DFT results

Crystal; System; Functional; Remark; Quadrupole coupling C_Q of ¹⁷O [MHz]
amorphous In-Zn-O with In:Zn = 1:1; "O atom (bonded to 2 In and 2 Zn; 2.41 Å from the defect) at an O vacancy (charge +2; the missing O was bonded to 2 In and 2 Zn; nearest metals Zn at 2.4 Å, In at 2.5 Å, Zn at 2.7 Å, In at 2.8 Å and Zn at 2.9 Å)"; HSE06 on r²SCAN geometries; "such values missed their lab check; a learned potential made the glass"; 3.06